## TiK2TeO6 (R3, #146)
DFT-r2SCAN results
convex hull distance ΔE_hull: 0.0 meV atom⁻¹
cohesion energy: 4.69 eV atom⁻¹
calculated density: 3.94 g/cm3
spin-orbit-corrected formation energy per atom: -2.110 eV atom⁻¹

## Sc3MnAg3S8 (R-3m, #166)
DFT-r2SCAN results
average net Bader charge per Ag atom: 0.54 e
average net Bader charge per Mn atom: 1.38 e
average net Bader charge per Sc atom: 1.87 e
average net Bader charge per S atom: -1.08 e

## InNb5Ta4 (P4/mmm, #123)
DFT-r2SCAN results
bare plasma frequency ω_pl: 5.23 eV
√⟨v_F²⟩: 4.44 ×10⁵ m/s
ρ_0 × λ: 8.41 ×10⁻¹⁶ Ω m²
lowest Drude plasma frequency: 2.30 eV
maximum plasma frequency: 6.19 eV
resistivity × MFP along the best axis: 6.08 ×10⁻¹⁶ Ω m²

## FeTl2SbO6 (P1, #1)
r2SCAN+U results
volume per atom: 12.9 A^3/atom